- ZrO2 (P42/nmc), +1.2% biaxial strain in the (001) plane: PBEsol cell parameter a 3.628 Å, lattice constant c 5.154 Å, crystallographic density D_x 6.033 g/cm³, mean nearest-neighbour (NN) spacing 2.085 Å, minimum distance from O to its nearest neighbors 2.085 Å, longest O–neighbour distance in the first coordination sphere 2.085 Å; vs measured: unstrained ZrO2 (tetragonal, P42/nmc): a = 5.11 Å (face-centred fluorite-type cell), density = 6.05 g/cm³ (ceramic, Y2O3-stabilised (Y-TZP))
- HfTi2SiO8 (Pmmm), at 5 GPa: r2SCAN cell parameter a 2.947 Å, cell parameter along the b axis 6.414 Å, lattice constant c 6.459 Å, crystallographic density D_x 5.852 g/cm³, mean nearest-neighbour (NN) spacing 1.890 Å, minimum distance from Ti to its nearest neighbors 1.885 Å
- Ba₃B₂V₃O₁₂ (P6̄2m): PBE+U cell parameter a 8.886 Å, lattice constant c 3.777 Å
- KNbO3 (P4mm): PBEsol cell parameter a 3.970 Å, lattice constant c 4.061 Å, crystallographic density D_x 4.670 g/cm³, mean nearest-neighbour (NN) spacing 2.097 Å, minimum Nb–neighbor distance d_min 1.864 Å; vs measured: a = 3.997, c = 4.064 Å (tetragonal, phase above 224 C); KNbO3 (Amm2): density = 4.59 g/cm³ (298 K)
- FeCoAl₂As₂ (R3̄m): PBE cell parameter a 3.849 Å, lattice constant c 21.10 Å, crystallographic density D_x 5.862 g/cm³, mean nearest-neighbour (NN) spacing 2.420 Å, minimum distance from Co to its nearest neighbors 2.403 Å, longest Co–neighbour distance in the first coordination sphere 2.413 Å
- YZrS2 (R-3m), at 6 GPa: PBE cell parameter a 3.744 Å, lattice constant c 18.25 Å, crystallographic density D_x 5.493 g/cm³, mean nearest-neighbour (NN) spacing 2.625 Å, minimum distance from Y to its nearest neighbors 2.681 Å, longest Y–neighbour distance in the first coordination sphere 2.681 Å
- RbKTiCl₆ (F4̄3m): PBEsol cell parameter a 9.803 Å, crystallographic density D_x 2.716 g/cm³, mean nearest-neighbour (NN) spacing 2.587 Å, minimum distance from Ti to its nearest neighbors 2.335 Å, longest Ti–neighbour distance in the first coordination sphere 2.335 Å
- LuZr (Cm): PBEsol cell parameter a 11.93 Å, cell parameter along the b axis 3.294 Å, lattice constant c 11.48 Å, crystallographic density D_x 8.982 g/cm³, mean nearest-neighbour (NN) spacing 3.155 Å, lattice angle β of the conventional cell 119.2 °